Calculated properties

formula & system & functional & remark & depth of the valence-band maximum below the electrode Fermi level (P toward the interface) [eV] \\
\hline
a shorted capacitor of polar (Pca21) HfO2 (001) between Pt(111) electrodes & 8 cation planes thick, fcc Pt strained to fit the film, abrupt single-domain model, polarization counted from cubic fluorite & PBEsol in Quantum ESPRESSO on r2SCAN+rVV10 geometries & the same calculation in HSE06 missed its lab check; the electrode is strained by up to 6.2%; an electrode reconstructed & 1.23 \\